| compound | space group | system | functional | remark | result |
|---|---|---|---|---|---|
| interstitial H at the (211) twin boundary in θ-CuAl2 | - | solute concentration per unit boundary area: 1.36 nm⁻² | DFT (r2SCAN) | not checked against measurements; may include another fault beside the boundary | segregation energy from the same sort of site in bulk CuAl2 (negative if bound) (most stable site) -0.12 eV |
| gas-phase dissociative electron attachment e⁻ + OsMe4 → OsMe3 + CH3⁻ | - | - | r2SCAN-D4//ωB97X-D3(BJ) | not checked against measurements | thermochemical threshold energy at 0 K 3.02 eV |
| isolated neutral Mg–S diatomic system | - | for the lowest-energy unrestricted determinant found | scalar-relativistic r2SCAN | - | expectation value of S² (0.4 Å apart) 6.01; expectation value of S² (0.45 Å apart) 0.00; expectation value of S² (0.5 Å apart) 0.00; expectation value of S² (0.6 Å apart) 0.00; expectation value of S² (0.7 Å apart) 0.00; expectation value of S² (0.8 Å apart) 0.00 |
| addition VOCl₃(g) + NH₃(g) → V(NH₂)(OH)Cl₃(g) | - | - | r2SCAN-D4//ωB97X-D3(BJ) | not checked against measurements | reaction enthalpy at 298 K 78.4 kJ/mol |
| CH₃C(CH)C(CH₂)CH₃(ads) → CH₃C(C)C(CH₂)CH₃(ads) + H(ads) on the Ru(101̄5) surface | - | - | harmonic transition-state theory on RPBE//rev-vdW-DF2 | - | log10 of the forward rate constant in s⁻¹ (200 °C) 11.9; log10 of the forward rate constant in s⁻¹ (300 °C) 12.2; log10 of the forward rate constant in s⁻¹ (400 °C) 12.4; log10 of the backward rate constant in s⁻¹ (300 °C, per site at unit coverages) 5.4 |
| reduced-density amorphous InGaZnO₄ (ρ = 4.75 g cm⁻³) | - | In atom (bonded to 5 O; to 6 O without the defect; 2.65 Å from the defect) at an O vacancy holding one H (charge -1; as H on metal; the missing O was bonded to 2 In and 1 Ga; nearest metals Ga at 1.7 Å, In at 2.6 Å, Ga at 3.2 Å, Zn at 3.3 Å and In at 3.5 Å) | DFT (r2SCAN) | not checked against measurements; a learned potential made the glass; it may ionize in a larger cell; metals trap two of the electrons, and in HSE06 such forms are almost never as stable as charge +1; without the cell's charged background, about 0.2 eV higher per unit of positive charge; with the core hole its sign may differ | initial-state In 1s binding-energy shift (relative to its element's mean in the defect-free film) 0.09 eV; initial-state In 1s binding-energy shift (relative to the same atom without the defect) 0.27 eV |
| GaN (gallium(III) nitride) | - | Au substituting for Ga (AuGa), N↑ − N↓ equivalent to 1 μB at q = -1 and 0 μB at q = -2 | DD-r2SCAN | such values missed their lab check | vertical emission energy if radiative (electron capture at charge -1) 0.72 eV; vertical photoionization energy (electron release from charge -2) 1.73 eV; vertical emission energy if radiative (hole capture at charge -2) 1.96 eV; vertical photoionization energy (hole release from charge -1) 2.97 eV |
| Si-doped rutile TiO₂ (1 Si replacing Ti in 8 formula units) | - | pseudomorphic (101) film on RuO₂, single-domain P1̄ phase, ideal rutile frame, at 0 K and constant strain | DFT (PBEsol) | the same calculation in r2SCAN+rVV10 missed its lab check; undoped rutile TiO2 comes out much too soft | lowest principal static permittivity 75.9; middle principal static permittivity 96.1; highest principal static permittivity 142 |
| the aqueous cleavage of the Si-O bond of Si(CH3)3-OH (a cluster model of a low-k organosilicate) by HF | - | 3 further explicit waters, etchant at 1 mol/L, direct path with no adduct | DLPNO-CCSD(T)/CBS//B3LYP-D4 plus ωB97M-V/SMD solvation | this method missed its lab check; the change with temperature is unreliable | log10 of the Eyring rate per bond in s⁻¹ (80 °C, 1 mol/L of etchant) -4.2 |
| trigonal Ta₂C (ditantalum carbide) | No. 164 | Ta vacancy diffusion, self-diffusion, chemical potential range limited by elemental solids or spontaneous vacancy formation, neighboring compounds on the phase diagram disregarded | PBEsol on r2SCAN geometries | the same calculation in r2SCAN missed its lab check; diffusion in real samples may be far faster | activation energy of diffusion with equilibrium vacancies (Ta-rich) 8.79 eV; activation energy of diffusion with equilibrium vacancies (C-rich) 7.79 eV |
| bare (100) face of W | - | one impact of a neutral 15 eV He atom, incident along the normal, on a line that passes 0.70 Å from W at the top and 1.64 Å from W 1.5 Å below the top, slab at 0 K | r2SCAN molecular dynamics | one trajectory, not a mean | greatest depth of the He (below the host's highest atom, negative above it) -0.77 Å; closest approach of the projectile to any W atom 1.18 Å; greatest recoil energy of any of the slab's W atoms 0.58 eV |
| the gas-phase dissociative ionization e⁻ + Sn(NMe2)3 → Sn(NMe2)2 + NMe2⁺ + 2 e⁻ | - | - | B2GP-PLYP-D3(BJ)//ωB97X-D3(BJ) | not checked against measurements; a ground state's spin is unsure; the ion is taken intact, though it has a lower isomer | thermochemical threshold energy at 0 K 9.59 eV |
| bare TiN(100) vs. amorphous HfO₂ (6.7 OH nm⁻²) | - | initial uptake of tetrakis(dimethylamido)hafnium after the inhibitor butylphosphonic acid (100 Pa; a layer with a one-molecule gap in each cell wherever it stays), precursor gas at 10 Pa | transition-state theory on r2SCAN+rVV10 (no better than guessing on published processes) | this method missed its lab check on sticking probabilities; first steps on ideal surfaces, not a film's selectivity; one patch of a glass that a learned potential made; the limits are for a further step that takes 1 s or no time; this approach missed its lab check on selectivity; uptake on HfO2 may be too high; uptake on TiN(100) is rough | lower limit of log10 of the uptake rate on TiN(100) over that on HfO2 (350 °C) -18.9; upper limit of log10 of the uptake rate on TiN(100) over that on HfO2 (350 °C) -16.5 |
| monoclinic hafnium dioxide | - | missing Hf atom (VHf), charge +1, spin 1/2, about C1 symmetry, nucleus: O with 2 O at 1.41 to 1.43 Å and 1 Hf at 2.68 Å, part of the defect, 3.16 Å from the atom with the most spin | hybrid DFT (HSE06) | a lower, rearranged state exists; the state is in doubt | isotropic ¹⁷O hyperfine coupling a -2.50 MHz; axial ¹⁷O hyperfine coupling b (A∥ = a + 2b) -0.46 MHz; quadrupole coupling eQVzz/h of ¹⁷O 22.0 MHz; field-gradient asymmetry η 0.51; net spin on the atom (in its Voronoi cell) 0.002 electrons; net p spin on the atom (in its PAW sphere) 0.001 electrons |
| reactant complex of the gas-phase ligand exchange Si(CH3)3(N(CH3)2) + AlCl3 → SiCl(CH3)3 + Al(N(CH3)2)Cl2 | - | singlet state | ωB97X-D3(BJ) | - | Si-N distance (bond that the reaction breaks) 1.84 Å; Si-N Mayer bond order (bond that the reaction breaks) 0.79; Al-Cl distance (bond that the reaction breaks) 2.12 Å; Al-Cl Mayer bond order (bond that the reaction breaks) 1.10; Si-Cl distance (bond that the reaction forms) 3.66 Å; Si-Cl Mayer bond order (bond that the reaction forms) 0.03 |
| amorphous SiO₂ with a monoclinic HfO₂(001) overlayer | - | Si atom (bonded to 1 H at 1.53 Å and 4 O at 1.70 to 1.74 Å; bonded to the added H; 0.6 Å into the amorphous SiO2 from the interface) at interstitial H (charge -1; 0.8 Å into the amorphous SiO2 from the interface) in a stack | r2SCAN ΔSCF on HSE06 geometries | atoms' shifts narrowly missed their lab check; one small model of the interface; the frozen core made Si's shifts 12% too large in test molecules | core-level Si 2p binding-energy shift (relative to the same atom without the defect) -1.06 eV |